Simulation summary

B3LYP-D4/C-PCM with 12 explicit outer waters predicts that [Ge(C₆H₅O₇)]− in water (trigonal pyramidal, singlet, ligand bound by 1 alcohol O and 2 carboxyl O, protonated at carboxyl O; ligand, in any protonation state: citrate) has a mean interatomic distance from Ge to the ligand's alcoholic O of 1.917 Å, a mean Ge–O_carboxyl distance of 2.008 Å, a number of solute–outer water hydrogen bonds with the solute as donor of 0.00 and a number of hydrogen bonds accepted from outer-sphere water molecules of 9.